[rev-vdW-DF2] CH3CC adsorbed on Al/Rh-terminated RhAl(110) precovered with 4.9 AlCl per nm², 1.01 nm² cell: shortest bond from adsorbate C to surface Rh = 2.06 Å, shortest bond from adsorbate C to surface Al = 2.14 Å, longest C-C bond length within the adsorbate = 1.46 Å, C-H bond length within the adsorbate = 1.10 Å
[rev-vdW-DF2] CH2 adsorbed on Si-terminated MnP-type RhSi(011) (axes b < a < c) precovered with 8.8 CH3 per nm², A = 1.58 nm² (remark: the layer has a lower arrangement that the search missed; the search may have missed a lower arrangement of the layer): shortest bond from adsorbate C to surface Rh = 2.08 Å, longest C-H bond length within the adsorbate = 1.10 Å
[rev-vdW-DF2] Rh(100) with adsorbed CH₂C(O)CHC(O)O: shortest bond from adsorbate C to surface Rh = 2.13 Å, shortest bond from adsorbate O to surface Rh = 2.11 Å, longest C-C bond length within the adsorbate = 1.47 Å, longest C-O bond length within the adsorbate = 1.34 Å